First-principles data

[DFT-r2SCAN] La2Pd3AlSn4 [P-4m2, No. 115]: states at Fermi level with spin-orbit coupling = 0.36 per eV per atom